Simulation summary

Crystal	Space group	System	Theory	Lattice thermal conductivity (a) [W/(m K)]	Lattice thermal conductivity (b) [W/(m K)]	Lattice thermal conductivity (c) [W/(m K)]
GaSnO(BO3)	Pnma	at 600 K	r²SCAN	2.2	3.8	2.1
Pd₃Mg₂O₈	C2/m, No. 12	temperature: 300 K	r²SCAN	14	35	40